First-principles data

* CaIn2Te4 (space group I422): r2SCAN meta-GGA net spin moment 0.00 μ_B/atom
* As2SeS2 (space group Cc): r2SCAN+rVV10 density 3.68 g/cm³, ΔE vs. competing phases 46 meV atom⁻¹, E_coh 3.12 eV per atom
* CrLiF4 (space group P21/c): r2SCAN+U net spin moment 0.00 μ_B/atom
* KGeCl3 (space group P21/m): G0W0 with the Bethe-Salpeter equation (from r2SCAN) calculated G0W0+BSE optical gap 4.87 eV, lowest direct exciton energy (G0W0+BSE) 4.89 eV, calculated exciton binding energy included in the optical gap 1.14 eV
* PdWP8 (space group P-31c): r2SCAN meta-GGA density 5.80 g/cm³, ΔE vs. competing phases 33 meV atom⁻¹, E_coh 4.18 eV per atom, total DOS at the Fermi energy 0.10 per eV per atom
* GaPtCa2 (space group Amm2): r2SCAN meta-GGA density 5.78 g/cm³, ΔE vs. competing phases 43 meV atom⁻¹, E_coh 3.97 eV per atom, total DOS at the Fermi energy 0.51 per eV per atom
* SrH2 (space group P63/mmc): r2SCAN meta-GGA formation energy -0.62 eV per atom [measured: SrH2 (Pnma): formation enthalpy -43 kcal/mol (298 K)]
* Ti2NH (space group I41/amd): r2SCAN meta-GGA net spin moment 0.00 μ_B/atom